According to DFT (r2SCAN), La3Ni4Ga2 (C2/m) (-0.8% biaxial strain in the (100) plane) has a mean density of states in a window of roughly ±0.2 eV centred on EF of 0.762 states/eV per atom, a strain-induced change in total energy of 0.750 meV per atom and a mean in-plane normal stress in the tension-positive convention of -0.618 GPa. At the MS2 level, Ni₂In (Cmcm, #63) (under uniaxial strain of +1.5% in the [100] direction) shows a mean density of states in a window of roughly ±0.2 eV centred on EF of 0.751 states/eV per atom. Experiment gives unstrained MnTe2 (cubic, Pa-3) an ordered moment of 5 μB (for Mn, 4.2 K). At the rev-vdW-DF2 level, MnTe2 (Cmce) (-0.8% biaxial strain in the (001) plane) shows a mean density of states in a window of roughly ±0.2 eV centred on EF of 0.719 states/eV per atom, a spin polarisation of the electronic states near the Fermi level of -19.56 %, a largest single-site spin moment (m_max) of 2.829 Bohr magnetons, an E_MAE (easy axis > 0) of 0.606 meV per atom, a MCA energy density (+ easy axis, − easy plane) of 3.813 MJ/m³ and an orbital magnetic moment μL of the most magnetic species of 0.070 Bohr magnetons. According to DFT (PBEsol), BaMnP (P4/nmm) has a mean density of states in a window of roughly ±0.2 eV centred on EF of 0.671 states/eV per atom, a spin polarisation of the electronic states near the Fermi level of -25.26 %, a largest single-site spin moment (m_max) of 1.554 Bohr magnetons, an E_MAE (easy axis > 0) of 0.111 meV per atom, a MCA energy density (+ easy axis, − easy plane) of 0.736 MJ/m³ and an orbital magnetic moment μL of the most magnetic species of 0.024 Bohr magnetons.